## diamond cubic Si [Fd-3m], interstitial vanadium (V, which isn't a vacancy), charge +1, spin 2, about D2d symmetry, nucleus: Si with 4 Si at 2.33 to 2.41 Å and 1 V at 2.48 Å, 2.48 Å from the atom with the most spin, mean of 4 alike
DD-PBE0 on HSE06 geometries results
remark: the ground state is unsure
Voronoi atomic spin population ρ: 0.100 electrons